monoclinic HfO2 (P21/c), interstitial Rh, net spin 1 μB at charge 0 and 0 μB at charge -1 / DD-r2SCAN + one-dimensional multiphonon theory with HSE06 coupling (remark: one charge is never the lowest (negative U); a lower electronic state was found; one vibration describes it poorly; such values missed their lab check badly, and real capture can be far faster) / direct multiphonon-emission cross section for conduction-band electron capture at 300 K, q = 0 2.1e-15 cm²